Calculated properties

Q: What does r²SCAN give for LiAlH₄ (101̄) in P2₁/c?
A: The surface energy is 0.50 J/m².

Task: estimate the r²SCAN+U result for Fe2WO6 in Cc.
Answer: bulk modulus 114 GPa

Q: What does revTPSS give for Ru₂B₃ in P6₃/mmc?
A: The density is 8.43 g/cm³ and the states at Fermi level is 0.20 per eV per atom.
When it is measured, the density is 8.32 g/cm³ (hexagonal, theoretical density from lattice).

Task: estimate the HSEsol result for RbLi₃TiS₄ in P2₁/m.
Answer: volume 23.9 Å³ per atom

Q: What does r²SCAN give for Mn2PdPt in Cmmm?
A: The energy of formation is -0.67 eV per atom.

Task: estimate the r²SCAN result for GaB in P1̄.
Answer: energy of formation 0.07 eV per atom

Q: What does r²SCAN+rVV10 give for Cd₅InSb₂As₃ (311̄) in Cc?
A: The surface energy is 0.60 J/m².

Task: estimate the r²SCAN result for ZrTi₃CrMn₃Fe₄ (112̄) in Cm.
Answer: surface energy 2.38 J/m²

Task: estimate the HSE06 result for CaBe₂As₂ in P3̄m1.
Answer: calculated band gap 1.26 eV

Q: What does r²SCAN give for Y₄MnN₅ in Cmcm?
A: The volume is 14.3 Å³ per atom.

Q: What does r²SCAN give for FeCo₅In₂N₂ in I4/mmm?
A: The net moment is 0.76 μB per atom.

Task: estimate the r²SCAN result for LuAu₂CrS₄ in C2/c.
Answer: net moment 0.00 μB per atom

Q: What does r²SCAN+U give for Ni₂Si₃O₆(CO₃)₂ in C2/m?
A: The largest atomic moment is 1.68 μB, the magnetisation is 0.00 T and the lead of parallel spins over the best other order is -12 meV per magnetic atom.

Q: What does r²SCAN give for AlVO₄ in P1̄?
A: The density is 4.25 g/cm³ and the cohesive energy is 6.07 eV/atom.

Task: estimate the r²SCAN result for Co₂N in Cmmm.
Answer: calculated band gap 0.00 eV

Task: estimate the r²SCAN+rVV10 result for SrCoSb2S5 in P212121.
Answer: net moment 0.00 μB per atom

Q: What does r²SCAN+rVV10 give for MgAuAs (111) in Pnma?
A: The work function is 4.24 eV.

Task: estimate the r²SCAN result for WFe in P6₃/mmc.
Answer: bulk modulus 228 GPa

Task: estimate the r²SCAN+U result for Fe₃GaO₄F₄ in P1.
Answer: energy of formation -2.19 eV per atom

Q: What does r²SCAN+DMFT at 600 K with a fixed double counting, paramagnetic give for FeCo in P6₃/mmc (double counting: fixed, kelvin: 600)?
A: The paramagnet's gap by DMFT is 0.0 eV, the paramagnet's largest lasting local moment along one axis by DMFT is 1.60 μB and the largest instantaneous local moment along one axis by DMFT is 2.31 μB.
When FeCo (phase not stated) is measured, the band gap is 0 eV (metallic, no gap).

Task: estimate the r²SCAN+U result for NaY₃FeOs₃O₁₄ in R3̄m.
Answer: bulk modulus 182 GPa

Q: What does SCAN give for Y₂S₃ in R3̄c?
A: The energy of formation is -2.40 eV per atom.
As measured, Y2S3 (P21/m) has a formation enthalpy of -1180 kJ/mol (298 K).

Q: What does HSE06 fit to orders, Monte Carlo give for Mn₂Fe₂OsF₁₅ in C2/c (transition: Néel)?
A: The Néel temperature by the fit to orders in HSE06 is 263 K.

Task: estimate the G₀W₀@r²SCAN result for Cs₃Au₃Bi₂ in R3̄m (start: r²SCAN).
Answer: least direct gap by G0W0 from r2SCAN 2.05 eV and excess of the least direct gap over the band gap by G0W0 from r2SCAN 0.11 eV

Task: estimate the r²SCAN result for Ti3W4B8 in Imm2.
Answer: shear modulus 236 GPa and Young's modulus 564 GPa

Q: What does G₀W₀@r²SCAN (with r²SCAN's spin-orbit coupling added) give for Fr₃KPt₂BiSb₃ in Pm?
A: The calculated least direct gap by G0W0 with spin-orbit coupling is 1.28 eV and the calculated excess of the least direct gap over the band gap by G0W0 with spin-orbit coupling is 0.24 eV.

Q: What does r²SCAN give for TiNb₄Te₈ (101̄1) in P6₃/mmc?
A: The surface energy is 0.63 J/m².

Q: What does r²SCAN give for LaAuRuO₄ in P2₁/m?
A: The energy of formation is -1.69 eV per atom.

Q: What does LAK give for Rb3Na2SiP3 in Cmce?
A: The energy of formation is -0.54 eV per atom.

Q: What does r²SCAN give for Fe2Co2B in Pm (remark: the magnetic order is undecided)?
A: The net moment is 1.60 μB per atom.

Q: What does r²SCAN give for Mg₂Al₂O₅ in Amm2?
A: The energy of formation is -3.16 eV per atom.

Q: What does HSE06 give for Li₂Sc₃AsS₄ in R3̄m?
A: The calculated band gap is 0.58 eV.